Calculated properties

r2SCAN+rVV10 gives a vacant O site at the 180° domain wall lying in the (110) plane of the polar o-phase (Pca2₁) of Hf$_{0.5}$Zr$_{0.5}$O$_{2}$ (with the tetragonal pattern reversed and the polar layers in register, cations ordered in planes that alternate along c, charge 0, defect at (0.25, 0.75, 0.25) of the non-polar parent's cell, 3-fold O site, one defect per 74 Å² of wall) (remark: not checked against measurements) a binding energy to the wall (positive if they attract) of 0.291 eV and a size of its energy difference between the two domains of 0.001 eV. PBEsol on r2SCAN+rVV10 geometries predicts that Sc in place of Al paired with Sc in place of Al at the 180° domain wall on (10-10) in wurtzite AlN (the zigzag inversion boundary IDB*, charge 0, defect at (0.333, 0.667, 0) and (0.333, -0.333, 0) of the non-polar parent's cell, one defect per 93 Å² of wall) (remark: not checked against measurements) has a binding energy to the wall (positive if they attract) of 0.126 eV and a size of its energy difference between the two domains of 0.001 eV.